First-principles data

* potassium bismuth fluoride K3BiF6 (R3): SevenNet-l3i5 (machine-learned potential) shear modulus (Hill average) 11.83 GPa, Young's modulus (Hill average) 30.97 GPa, elastic constant C11 48.19 GPa, elastic constant C12 24.72 GPa, elastic constant C13 18.48 GPa, elastic constant C33 32.17 GPa
* yttrium hafnium phosphide YHfP2 (R-3m): PET-MAD-S 1.6 (machine-learned potential) shear modulus (Hill average) 68.31 GPa, Young's modulus (Hill average) 169.7 GPa, elastic constant C11 195.7 GPa, elastic constant C12 51.32 GPa, elastic constant C13 80.70 GPa, elastic constant C33 170.6 GPa